Calculated properties

Compound & Space group & Case & Functional & Remark & Result \\
\hline
BaFe2S4 & I4/m & -1% uniaxial strain along [001] & MACE-MPA-0 (machine-learned potential) & - & energy relative to the unstrained cell 0.655 meV/atom; uniaxial stress, positive in tension -1.041 GPa \\
Ge4ScBi3Te10 & Pm, no. 6 & +1.5% (001) biaxial strain & PET-OMAD-S (machine-learned potential) & - & energy relative to the unstrained cell 3.880 meV/atom; mean in-plane stress, positive in tension 1.312 GPa \\
LuBa2Cu3O6 & P4/mmm, no. 123 & biaxially strained by +2% in the (110) plane, cell otherwise fixed & PET-OMat-S (machine-learned potential) & - & energy relative to the unstrained cell 7.351 meV/atom; mean in-plane stress, positive in tension 3.735 GPa \\
Zr2SnSiO8 & I-4m2, no. 119 & -1% (001) biaxial strain & PBE & - & energy relative to the unstrained cell 2.655 meV/atom; mean in-plane stress, positive in tension -3.172 GPa \\
C40 WSi2 & - & biaxially strained by -4.5% in the (0001) plane, cell otherwise fixed & r2SCAN & - & energy relative to the unstrained cell 111.6 meV/atom; mean in-plane stress, positive in tension -33.86 GPa \\
TaNbAsP & Pc, no. 7 & +0.8% (010) biaxial strain & PBE & - & energy relative to the unstrained cell 2.594 meV/atom; mean in-plane stress, positive in tension 3.214 GPa \\
Mg2C & Fm-3m & -1.2% uniaxial strain along [001] & r2SCAN+D4 & - & energy relative to the unstrained cell 1.867 meV/atom; uniaxial stress, positive in tension -3.779 GPa \\
In2PSb & P3m1, no. 156 & -0.5% (11-20) biaxial strain & PBEsol & - & energy relative to the unstrained cell 0.442 meV/atom; mean in-plane stress, positive in tension -0.471 GPa \\
corundum-type In2O3 & R-3c & -2% biaxial strain in the (0001) plane & PBEsol & doubtful & energy relative to the unstrained cell 10.30 meV/atom \\
RuNi2Si6 & P-3m1 & +3% shear strain between [11-20] and [1-100] & PET-OMat-S (machine-learned potential) & - & energy relative to the unstrained cell 1.116 meV/atom; shear stress 0.847 GPa \\
anatase (TiO2) & - & uniaxial [110] strain of +2% & PBE & - & energy relative to the unstrained cell 2.225 meV/atom; uniaxial stress, positive in tension 3.233 GPa \\
Heusler Co2MnGa & - & uniaxial [110] strain of -1.5% & MACE-MPA-0 (machine-learned potential) & - & energy relative to the unstrained cell 1.995 meV/atom; uniaxial stress, positive in tension -3.536 GPa \\